crystal, space group, case, method, remark, result
lautite (CuAsS), -, -, optB88-vdW, -, DOS within ~0.4 eV of EF 0.076 states/eV per atom
W3Pd3SiGe2, P-6, -, DFT (LDA), -, mean atomic volume 14.5 Å³/atom
RhMnS4, P21/c, "(010) surface, 8.2 Å film", vdW-DF-C09, doubtful: it includes the strain energy of another functional's geometry, surface formation energy 1.58 J m-2
ScZnAlO4, R3m, "Ga-on-Zn substitution (GaZn), sublattice concentration 1/4", DFT-PBEsol, -, unit-cell parameter a 3.222 Å; lattice parameter c 25.44 Å; mean dopant–neighbour distance over the 4 closest atoms 1.904 Å; relative change in mean atomic volume 0.912 %